- clean (111) surface of copper, reaction Ru(EtCp)2 → Ru(EtCp)* + EtCp* (Ru(EtCp)2 = bis(ethylcyclopentadienyl)ruthenium) at a full inhibitor layer of 1,3-diisopropylimidazol-2-ylidene (bound by IiPr → IiPr*; 1.3 per nm²), surface cell area 1.48 nm²: r²SCAN+rVV10 Bader charge on the reacting Cu atom in the transition state 0.09 e, Bader charge on the reacting Ru atom in the transition state 0.38 e